DFT results

Q: What does HSE06-D3(BJ)//r²SCAN+rVV10 give for the reaction Ru(C6H6)(chd) → Ru(C6H6)* + chd (Ru(C6H6)(chd) = (benzene)(1,3-cyclohexadiene)ruthenium) on β-phase Si3N4(0001) covered by 6.0 OH and 6.0 NH per nm² (lateral cell area: 1.50 nm²) (remark: not checked against measurements; the slab has a lower form)?
A: The final-state energy with products adsorbed, relative to reactants at infinite separation is 2.63 eV, the ΔE_rxn (separated reactants → separated products) is 2.75 eV and the gaseous product desorption energy is 0.11 eV.

Task: estimate the r²SCAN+rVV10 result for the reaction Ru(chd)(CO)2* + H2 → Ru(chd)(CO)2(H2) (which leaves the surface) on AlN(0001), with NH2 on three in four of the top Al atoms and NH3 on the rest, carrying the product of Ru(chd)(CO)3 → Ru(chd)(CO)2* + CO (lateral cell area: 1.00 nm²) (remark: not checked against measurements; the gaseous product is hardly bound there; the polar slab has an unscreened field; the surface rearranged as it relaxed).
Answer: final-state energy with products adsorbed, relative to reactants at infinite separation -0.15 eV

Q: What does ωB97M-V//r²SCAN+rVV10 give for the reaction [C6H6N]* + GaCl3 → Cl* + [C6H6N]GaCl2 at a full inhibitor layer of aniline (bound by aniline + OH* → C6H6N* + H2O; 4.2 per nm²), less one molecule per cell, on amorphous HfO2 with 6.7×10¹⁴ OH/cm² (lateral cell area: 1.19 nm²) (remark: not checked against measurements; in the adsorbed product the ligand only bridges to the surface; one patch of a glass that a learned potential made)?
A: The final-state energy with products adsorbed, relative to reactants at infinite separation is -1.12 eV.

Task: estimate the HSE06-D3(BJ)//r²SCAN+rVV10 result for the reaction MoO2Cl2 → MoOCl2(H)* + O* (in which the surface's Si-Ge bond parts, with what it took from the surface in brackets, with further changes of bonds) on Si0.5Ge0.5(100) surface in which each Si–Ge dimer has OH on Si and H on Ge, with the OH alternating between the two sides of the row (lateral cell area: 1.22 nm²) (remark: not checked against measurements; one random arrangement of the alloy; other bonds change too).
Answer: final-state energy with products adsorbed, relative to reactants at infinite separation -1.96 eV

Task: estimate the r²SCAN+rVV10 result for the reaction O-H* + MoCl5 → O-MoCl4* + HCl at a full inhibitor layer of pyridine (bound by pyridine → C5H4N* + H*; 2.0 per nm²), less one molecule per cell, on OH-terminated a-MoO3 (4.1 OH/nm²) as a model for molybdenum native oxide (lateral cell area: 1.46 nm²) (remark: not checked against measurements; a structure isn't fully relaxed; one patch of a glass that a learned potential made).
Answer: ΔE_rxn (separated reactants → separated products) -1.08 eV

Task: estimate the rev-vdW-DF2//r²SCAN+rVV10 result for the reaction [C6H6N]* + MoO2Cl2 → Cl* + [C6H6N]MoO2Cl* at a full inhibitor layer of aniline (bound by aniline → C6H6N* + ½ H2; 2.7 per nm²) on bare W(110) (1.48 nm² cell) (remark: not checked against measurements).
Answer: final-state energy with products adsorbed, relative to reactants at infinite separation -0.63 eV

Task: estimate the optB88-vdW//r²SCAN+rVV10 result for the reaction Ru(dmpd)* + H2 → RuH* + Hdmpd on product state of O-H* + Ru(dmpd)2 → O-Ru(dmpd)* + Hdmpd on amorphous Ta2O5 with 4.7 OH per nm² (lateral cell area: 1.27 nm²) (remark: not checked against measurements; one patch of a glass that a learned potential made; the precursor's own reaction is doubtful; the reference surface relaxed to a lower form; the slab has a lower form).
Answer: final-state energy with products adsorbed, relative to reactants at infinite separation -0.18 eV, ΔE_rxn (separated reactants → separated products) 2.94 eV, ΔEr for non-interacting reactants going to non-interacting products, with the surface annealed 2.40 eV and gaseous product desorption energy 3.12 eV

Q: What does rev-vdW-DF2//r²SCAN+rVV10 give for the reaction C12H28NSi* → CH2* + C11H26NSi* at a full inhibitor layer of (dimethylamino)dimethyl(octyl)silane (bound by SiMe2(nOct)(NMe2) → SiC12H28N* + ½ H2; 1.9 per nm²) on Ru (0001), bare (lateral cell area: 1.57 nm²) (remark: r2SCAN+rVV10 missed its lab check on layers' densities and losses; some of the layer's molecules broke further as it was packed; the products may lie far above their lowest places; the reference surface relaxed to a lower form)?
A: The energy change of reaction, with the products still adsorbed is 0.10 eV.